Computed values

We ran DFT (LDA) on zinc-blende CZr and found that its calculated largest energy gap near the Fermi level is 0.389 eV and its calculated HOMO-LUMO energy gap ΔE$_{HL}$ is 0.389 eV. We ran rev-vdW-DF2 on a nanosheet of Cl$_{4}$FeNi [C2/m] (2 layers) and found that its cleavage energy E$_{cl}$ is 0.2 J/m^2. When Cd$_{5}$S$_{3}$Se$_{2}$ [R3m] is calculated with DFT-PBE, the a-axis lattice constant is 4.269 angstrom, the c-axis lattice parameter is 52.36 angstrom, the density is 4.921 g/cm³, the avg. NN distance r$_{NN}$ is 2.590 angstrom and the minimum nearest-neighbour distance is 2.566 angstrom. When Br$_{\mathrm{O}}$ (site 1 of 4) in Lu$_{2}$NbO$_{8}$Ta [P2] (1 in 16) is calculated with BLYP, the net spin magnetization integrated over the cell is 1 Bohr magnetons and the largest on-site spin moment is 0.663 Bohr magnetons. When Co$_{3}$Cu [Pm$\bar{3}$m] is calculated with DFT-PBE, the alloy formation energy referenced to the Fm$\bar{3}$m phases of copper and cobalt is 111.3 meV atom⁻¹, the polycrystalline Poisson's ratio ν (Hill average) is 0.308, the longitudinal acoustic velocity (polycrystalline average) is 5.732 km s⁻¹, the transverse elastic wave velocity in the polycrystal is 3.018 km s⁻¹ and the elastic Debye temperature θ$_{D}$ is 449.2 K. When InTl [R$\bar{3}$m] is calculated with DFT-PBE, the mean density of states in a window of roughly ±0.4 eV centred on E$_{F}$ is 0.529 states/eV per atom. When CNTi$_{2}$ [R$\bar{3}$m] is calculated with DFT-PBEsol, the a-axis lattice constant is 3.003 angstrom and the c-axis lattice parameter is 14.75 angstrom. When Al3NPAs [Imm2] is calculated with DFT-PBEsol, the calculated band-gap energy is 0.4 eV. When Al$_{3}$As$_{3}$GaIn$_{2}$P$_{3}$ [Cm] is calculated with PET-OMAD-S+D3(BJ) (machine-learned potential), the volume per atom is 23 Å3/atom. We ran optB88-vdW on a sheet of HfSn3Se8 [P-3m1] (1 layer) and found that its electron affinity (EA) is 5.9 eV. We ran DFT-PBEsol on the (100) surface plane of orthorhombic N$_{2}$SiZn (13.1 Å film) and found that its IP is 5.6 eV. When the (110) surface plane of cubic CdTe [F$\bar{4}$3m] (9.1 Å film) is calculated with DFT (r2SCAN), the calculated band-gap energy is 1.9 eV. When bulk CdTe (cubic, F-43m) is measured, the band gap is 1.45 eV. We ran DFT-PBEsol on the (10$\bar{1}$0) surface plane of Mg$_{2}$Y Laves phase (10.4 Å film) and found that its γ$_{surf}$ is 1.0 J/m^2. We ran DFT (LDA) on the (001) surface plane of Te [Pm$\bar{3}$m] (19.2 Å film) and found that its mean density of states in a window of roughly ±0.2 eV centred on E$_{F}$ is 0.623 states/eV per atom. When a neutral S vacancy (site 2 of 3) in a sheet of WSSe (27-atom cell, from the pure elements) is calculated with PW91 (remark: doubtful: it includes the strain energy of another functional's geometry), the E$_{form}$ is 2.9 eV. We ran DFT-PBEsol on Co$_{3}$Fe$_{2}$Ni$_{3}$Pd [P31m] and found that its calculated band-gap energy is 0.0 eV. We ran DFT-PBE on the (11$\bar{2}$0) surface plane of Ge$_{2}$HfSn [R3m] (17.4 Å film) (remark: doubtful: the cells may differ in a second way, such as a distortion that only some of them made, so their differences needn't come from the stated change) and found that its mean density of states in a window of roughly ±0.2 eV centred on E$_{F}$ is 0.450 states/eV per atom. We ran LAK on AsIn$_{4}$Mg$_{2}$Sb [Cc] (remark: doubtful: it includes the strain energy of another functional's geometry) and found that its formation energy referenced to the Cm phases of MgIn$_{2}$Sb and MgIn$_{2}$As is 10.53 meV atom⁻¹. We ran PBEsol+D3(BJ) on a (11$\bar{2}$0)-oriented film of AlGeSr (about 11 Å thick (on the ordered crystal's own axes)) and found that its work function φ is 3.8 eV. When AgAl$_{2}$Co [P4/mmm] (under -3% of biaxial strain in the (001) plane (on the ordered crystal's own axes)) is calculated with AM05, the mean density of states in a window of roughly ±0.4 eV centred on E$_{F}$ is 0.451 states/eV per atom and the largest on-site spin moment is 0.000 Bohr magnetons. We ran DFT (r2SCAN) on AgLiS [I4/mmm] and found that its directional harmonic mean hole mass ⟨1/m$_{h}$*⟩⁻¹ is 1.215 m_e, its C$_{11}$ is 48.17 GPa, its C$_{12}$ is 48.41 GPa, its C$_{13}$ is 16.94 GPa, its C$_{33}$ is 52.36 GPa and its C$_{44}$ is 0.04 GPa. We ran DFT (LDA) on the (0001) surface plane of hexagonal GeO$_{2}$ (7.7 Å film) and found that its electron affinity (EA) is 6.0 eV. We ran PET-OMAD-S (machine-learned potential) on Te$_{\mathrm{Se}}$ (next to 3 Ta) in MoSe$_{4}$Ta [P$\bar{6}$m2] (1 in 16) (remark: doubtful: it includes the strain energy of another functional's geometry) and found that its substitution energy E$_{sub}$ is 0.9 eV. We ran HSE06@PBE on the (001) surface of GeSiO4 [P21] (21.1 Å film) and found that its IP is 9.4 eV.